With HSE, we obtain for neutral V_Ge (4-fold site) in InMg4Sr2Ge3 in #115 (30-atom host supercell) a density of states within about 0.4 eV of the Fermi level of 0.222 states/eV per atom.

Calculations on Ga6Ni4Ca in #187 with GGA-PBEsol yield a density of states within about 0.4 eV of the Fermi level of 0.404 states/eV per atom, a shear modulus (Hill average) of 48.74 GPa, a Young's modulus (Hill average) of 128.6 GPa, an elastic constant C11 of 178.1 GPa, an elastic constant C12 of 92.86 GPa and an elastic constant C13 of 82.44 GPa.

With GGA-PBEsol, we obtain for BaMgAl in P4/nmm a density of states within about 0.4 eV of the Fermi level of 0.791 states/eV per atom.

With HSE, we obtain for Pd substituting for Pt in Ca2PtNiN in P4/mmm (1 in 6) a density of states within about 0.4 eV of the Fermi level of 0.294 states/eV per atom.